First-principles data

Compound; System; Functional; Ionization potential (IP) [eV]
Zn2MnMgCl8; 2D sheet; PBE; 6.40